In the lab, bulk VN (NaCl type, Fm-3m) shows a band gap of 0 eV (a metal, no gap). When a (110)-oriented surface of cubic VN (F-43m, No. 216) (4.6 Å thick) is calculated with PBE, the calculated band-gap energy is 0.00 eV.